Compound; System; Functional; Remark; Energy of formation of an Ir vacancy [eV]; Energy required to form an Ir self-interstitial [eV]
Ir self-diffusion along the coincidence interface of Ir(111) with N-terminated wurtzite AlN(000-1); lattices matched 4:3 by surface cells, in-plane rotation 30°, AlN lattice strained to fit by 1% and 1%; DFT (r2SCAN); "this method missed its lab check; an idealized interface"; 1.83; 0.57
Ir self-diffusion in bulk fcc Ir; -; DFT-PBEsol; the same calculation in r2SCAN missed its lab check; 1.91; 9.79